Computed values

Within LAK on r²SCAN geometries, Ge-substituted R3m InGaZnO4 (Ga-site fraction 6.25%, dopant density 7.7×10²⁰ cm⁻³) (Ga/Zn layer-ordered crystal, periodic neutral dopants, pristine r2SCAN cell, no SOC) (remark: not checked against measurements) is found to have a Fermi level above the conduction band edge of 0.974 eV.
gaseous GaH2Et (name: ethyldihydridogallium) was studied in binary-encounter-Bethe (BEB) theory on Hartree-Fock orbitals with an ωB97M-V threshold (remark: not checked against measurements), where its electron-impact ionization rate coefficient (Maxwellian electrons, kT = 2 eV) equals 2.3e-16 m³/s, its electron-impact ionization rate coefficient (Maxwellian electrons, kT = 3 eV) equals 1.9e-15 m³/s, its electron-impact ionization rate coefficient (Maxwellian electrons, kT = 5 eV) equals 1.3e-14 m³/s and its electron-impact ionization rate coefficient (Maxwellian electrons, kT = 10 eV) equals 6.7e-14 m³/s.
Within DD-RSH-CAM, Fe incorporated on the In sublattice in InSb (indium antimonide) (remark: this charge state isn't settled) is found to have a distance from the Fe atom to its nearest neighbour, Sb (charge -1) of 2.71 Å and a displacement of the Fe atom from the lattice site (charge -1) of 0.09 Å.
Within HISS, Au incorporated on the In sublattice in InP (indium phosphide) (spin-polarized, total moment 1 μB at charge state -1 and 0 μB at charge state -2) is found to have a mass-weighted displacement ΔQ between the charge states (-1/-2) of 2.53 amu^½ Å and a largest displacement of an atom between the charge states (-1/-2) of 0.07 Å.
Within rev-vdW-DF2//r²SCAN+rVV10, the reaction MoOF4 → MoF4* + O* at a full inhibitor layer of butanethiol (bound by BuSH → C4H9* + S* + ½ H2; 2.7 per nm²), less one molecule per cell, on clean W(110) (lateral cell area: 1.48 nm²) (remark: not checked against measurements) is found to have a transition-state energy (relative to the separated reactants) of -3.38 eV, an activation barrier (from the adsorbed state) of 0.06 eV, a shift of the transition-state energy by the inhibitor (inhibited less uninhibited surface, each at its best site) of 0.20 eV and a reaction energy (from the separated reactants to the adsorbed products) of -3.60 eV.
Within r2SCAN, an O atom (bonded to 1 In, 1 Ga and 1 Zn; 3.07 Å from the defect) at an O vacancy holding one H (charge +1; as H on metal; the missing O was bonded to 1 In and 2 Ga; nearest metals Ga at 1.8 Å, In at 2.0 Å, Ga at 2.7 Å, Zn at 3.2 Å and In at 3.3 Å) in non-crystalline In–Ga–Zn oxide with [In]:[Ga]:[Zn] = 2:1:1 (remark: such values missed their lab check; a learned potential made the glass) is found to have a quadrupole coupling C_Q of ¹⁷O of 5.54 MHz and a field-gradient asymmetry η of 0.56.
Within r²SCAN+rVV10//rev-vdW-DF2, dissociation of adsorbed AlH2(N(CH3)3) into adsorbed AlH(N(CH3)3) and an adsorbed H atom on the Al-terminated (100) surface of RuAl (remark: this method puts whole depositions too far uphill) is found to have a reaction energy (each species adsorbed separately) of 0.97 eV.
An O atom (bonded to 4 In; 3.25 Å from the defect) at an O vacancy holding one H (charge +1; as H on metal; the missing O was bonded to 3 In; nearest metals In at 2.3 Å, In at 2.7 Å, In at 2.8 Å, In at 2.8 Å and In at 3.6 Å) in glassy In2O3 was studied in r2SCAN (remark: not checked against measurements; a learned potential made the glass; without the cell's charged background, about 0.2 eV higher per unit of positive charge; with the core hole its sign may differ), where its initial-state O 1s binding-energy shift (relative to its element's mean in the defect-free film) equals -0.12 eV and its initial-state O 1s binding-energy shift (relative to the same atom without the defect) equals 0.12 eV.